r²SCAN run on CoPd₅Si₂ (space group P-1) finished: ρ = 9.49 g/cm³, energy relative to competing phases = 94 meV atom⁻¹, E_coh per atom = 4.79 eV atom⁻¹, density of states at the Fermi energy = 0.33 per eV per atom
r²SCAN run on Mn₂FeN₂ (space group I4/mmm) finished: ρ = 6.25 g/cm³, E_coh per atom = 4.60 eV atom⁻¹, density of states at the Fermi energy = 0.26 per eV per atom
r²SCAN run on CaAu5 (space group F-43m) finished: ρ = 14.38 g/cm³, E_coh per atom = 3.64 eV atom⁻¹, density of states at the Fermi energy = 0.248 per eV per atom
r2SCAN+rVV10 run on Y₂PtSe₄ (space group P2₁/c) finished: ρ = 6.64 g/cm³, energy relative to competing phases = 208 meV atom⁻¹, E_coh per atom = 5.13 eV atom⁻¹
r2SCAN+rVV10 run on Cu₂BeSiTe₄ (space group I-42m) finished: ρ = 5.65 g/cm³, energy relative to competing phases = 33 meV atom⁻¹, E_coh per atom = 3.54 eV atom⁻¹
r2SCAN+rVV10 run on BiAl₃O₆ (space group Cmc2₁) finished: ρ = 5.49 g/cm³, energy relative to competing phases = 24 meV atom⁻¹, E_coh per atom = 5.94 eV atom⁻¹
r²SCAN run on Mn₄C (space group Pm-3m) finished: ρ = 6.02 g/cm³, energy relative to competing phases = -29 meV atom⁻¹, E_coh per atom = 4.18 eV atom⁻¹, density of states at the Fermi energy = 0.42 per eV per atom
r2SCAN+rVV10 run on Cu4OI2 (space group P-42m) finished: ρ = 5.10 g/cm³, energy relative to competing phases = 126 meV atom⁻¹, E_coh per atom = 3.40 eV atom⁻¹